Simulation summary

Within PBEsol at r2SCAN's lattice, a native Si interstitial in 4H-silicon carbide (4H host, defect with charge +4 and trigonal C3v symmetry) is found to have an average distance between the defect Si atom and 4 neighboring C atoms of 1.830 Å.